At the r2SCAN+rVV10 level, a freestanding (001)-oriented monoclinic Hf0.5Zr0.5O2 (P21/c) thin film with a thickness of 6 cation layers (Hf and Zr planes in alternation, 2×1 cell, bare slab, 2 In substituted for Hf and 1 O vacancy per 53 Å² cell, dopants at mid-thickness) (remark: not checked against measurements) shows a mean effective co-ordination number of indium of 5.35, a mean In–ligand bond length of 2.137 Å, an average net Bader charge per In atom of 1.96 e, a minimum In–In separation of 3.49 Å, a smallest separation between indium and a vacant oxygen site of 2.04 Å and an average change in the vectors between bonded atoms far from any dopant of 0.15 Å.